Simulation summary

1. Cs2MgCrBr6 [C2/m, No. 12]: r2SCAN+U+rVV10 mean Cs Bader volume 37.6 Å³, mean Mg Bader volume 5.9 Å³, mean Cr Bader volume 12.3 Å³, mean Br Bader volume 36.7 Å³
2. ScMgGa3 [Cmcm, No. 63]: DFT (r2SCAN) hyperbolic bandwidth 0.05 eV, absorptive part ε2 of the interband dielectric function averaged from 800 to 2500 nm 48